reaction Mo(CH2CHCH2)Cp(CO)2* → Mo(CH2CHCH2)(CO)2* + (Cp)* on Mo(110) precovered with 11.4 H per nm², surface cell area 1.75 nm² by optB88-vdW//rev-vdW-DF2 (remark: the same calculation in rev-vdW-DF2 missed its lab check on clean surfaces' barriers; a lower path may have been missed; only an estimate, as no saddle converged; DFT didn't follow the whole path) => transition-state level on the energy profile, with the gas-phase reactant as zero 0.48 eV
elementary step N$_2$H$_4$* → NH$_2$NH* + H* on Ru(0001) precovered with 1.3 cyclopentadienyl groups per nm², surface cell area 1.59 nm² by r2SCAN+rVV10//rev-vdW-DF2 (remark: the same calculation in rev-vdW-DF2 missed its lab check on clean surfaces' barriers; any barrier to entering the layer is left out) => transition-state level on the energy profile, with the gas-phase reactant as zero -0.65 eV
reaction Rh(acac)(cod)* → Rh(CH3C(O)CHC(CH2)O)(cod)* + H* on Rh(111) precovered with 5.1 H per nm², 1.57 nm² cell, acac: acetylacetonate, cod: 1,5-cyclooctadiene by rev-vdW-DF2 (remark: this method missed its lab check on clean surfaces' barriers; any barrier to entering the layer is left out) => transition-state level on the energy profile, with the gas-phase reactant as zero -2.14 eV